First-principles data

Formula	Symmetry	Method	Remark	top zone-centre optical mode [cm⁻¹]
In6AsPS4	C2/m	PBEsol	without LO-TO splitting	244